{"compound": "Lu15In4NbN20 (lutetium indium niobium nitride)", "space_group": "R3m, rhombohedral", "method": "DFT (r2SCAN)", "mass density [g/cc]": 11.08, "energy relative to the most stable decomposition products [meV atom⁻¹]": 53, "cohesive energy (E_coh) [eV per atom]": 6.01, "DOS at the Fermi level [per eV per atom]": 0.10}
{"compound": "Cs7TlSbTe4F23", "space_group": "P1, triclinic", "method": "r2SCAN+rVV10", "mass density [g/cc]": 4.66, "energy relative to the most stable decomposition products [meV atom⁻¹]": 92, "cohesive energy (E_coh) [eV per atom]": 3.66}
{"compound": "V3WRe4OsAl", "space_group": "I4/mmm", "method": "DFT (r2SCAN)", "G [GPa]": 158, "Young modulus [GPa]": 403}
{"compound": "CuPN2", "space_group": "I-42d", "method": "hybrid DFT (HSE06)", "calculated energy band gap [eV]": 3.29}
{"compound": "PtGeS", "space_group": "P213, cubic", "method": "r2SCAN+rVV10", "calculated energy band gap [eV]": 1.23}
{"compound": "Ni3Si2 (nickel silicide)", "space_group": "Pnma, orthorhombic", "method": "DFT (PBEsol)", "volume [Å³ per atom]": 11.5}
{"compound": "Ta2VO3(AsO4)3", "space_group": "P2/c, monoclinic", "method": "r2SCAN+D4", "E_f [eV per atom]": -2.13}
{"compound": "AcAgO2 (actinium silver oxide)", "space_group": "R-3m, rhombohedral", "method": "DFT (r2SCAN)", "B0 [GPa]": 90}